Computed values

K2CdGeSe4(001) surface in I-42m (t_film = 13.6 Å) was studied in HSE06, where its CBM depth below vacuum equals 5.2 eV.
Within r2SCAN+SOC, Rb2PdF3Cl(110) surface in Amm2 (t_film = 8.9 Å) is found to have a CBM depth below vacuum of 3.1 eV.